PET-MAD-S 1.6 (machine-learned potential) run on Al4InAs3Sb2 (space group Cm) finished: formation energy from the elements = -0.4 eV per atom
DFT-PBE run on Hf2ZrC3 (space group Immm), S substituting for C (site 2 of 2), 1 in 15 finished: substitution energy E_sub = -0.8 eV
DFT-PBEsol run on CdSnSb2 (space group R3m) finished: length of lattice vector a = 4.623 angstrom, c-axis lattice parameter = 22.30 angstrom
DFT-r2SCAN run on In2GaP3 (space group Imm2), (010) surface, 12.1 Å film finished: γ_surf = 0.8 J m⁻²
optB88-vdW run on Sn2PtS3Se3 (space group Cm), isolated sheet, 1 layer (remark: doubtful) finished: ionization energy = 5.9 eV
PET-MAD-S 1.6 (machine-learned potential) run on SnGeF4 (space group C222_1) finished: formation energy from the elements = -2.3 eV per atom
PBE+D3(BJ) run on Nb3WS4Se4 (space group Cm) finished: atomic volume = 20 Å3/atom
DFT-PBEsol run on In3AsSb2 (space group P3m1), (11-20) surface, 9.0 Å film finished: ionization energy = 4.7 eV
DFT (LDA) run on TiCrFe2S4 (space group P2/m) finished: density of states N(E) averaged over approximately EF ± 0.4 eV = 0.939 states/eV per atom, highest spin magnetic moment among all atomic sites = 2.688 μ_B
revPBE run on FeCo2(11-20) slab (space group P-3m1), 6.2 Å film finished: work function Φ = 4.2 eV
DFT-PBEsol run on Si6CSn2Ge3 (space group Cm) finished: density of states N(E) averaged over approximately EF ± 0.4 eV = 0.188 states/eV per atom
DFT-PBE run on MgBe3O4 (space group P3m1) finished: length of lattice vector a = 2.864 angstrom, c-axis lattice parameter = 9.314 angstrom, D_calc = 2.894 g/cc, average nearest-neighbor distance = 1.665 angstrom, shortest interatomic distance = 1.613 angstrom
DFT-HSE06 run on ZrSnS2Se2 (space group Pm), isolated sheet, 1 layer (remark: doubtful) finished: ionization energy = 6.7 eV
r2SCAN+rVV10 run on 1T-hafnium disulfide (space group P-3m1), isolated sheet, 1 layer finished: computed band-gap energy = 1.5 eV; vs measured: HfS2 (P-3m1): band gap = 1.96 eV (n-type)
HSE06@PBE run on AlBN2(11-20) slab (space group R3m), 8.5 Å film finished: computed band-gap energy = 3.8 eV
SCAN run on fluorite-type Al2Cu, Zn replacing Al (ZnAl), 1 in 16 finished: density of states N(E) averaged over approximately EF ± 0.4 eV = 0.265 states/eV per atom
PBEsol+D3(BJ) run on Ga8Se5TeS2, isolated sheet (remark: doubtful) finished: ionization energy = 5.5 eV
SevenNet-l3i5 (machine-learned potential) run on Heusler VMn2Al (space group Fm-3m), (110) surface, 4.1 Å film finished: γ_surf = 2.2 J m⁻²
DFT-HSE06 run on TiIrBr6 (space group C2), isolated sheet, 1 layer finished: ionization energy = 6.7 eV
PET-OMat-S (machine-learned potential) run on TiReSi (space group P-62m), neutral vacancy on the Si sublattice (VSi) (6-fold site), 27-atom cell, from the pure elements finished: defect formation enthalpy ΔHf = 3.5 eV
PBE+D3(BJ) run on Bi3GaO6 (space group R3) (remark: doubtful: it includes the strain energy of another functional's geometry) finished: formation energy from the elements = -1.3 eV per atom
PBE0@PBE run on strontium carbonate(1 1 0) slab (space group Pnma), 11.2 Å film finished: electron affinity χ = 1.5 eV
optB88-vdW run on TiS2 (space group P-3m1), sheet, 2 layers (remark: doubtful) finished: density of states N(E) averaged over approximately EF ± 0.2 eV = 0.098 states/eV per atom
DFT-PBEsol run on ScIn5Y2N8 (space group Pm) finished: energy of mixing ΔE_mix (reference states: Sc3YN4 and In3YN4, both in space group P21/m) = 17.67 meV/atom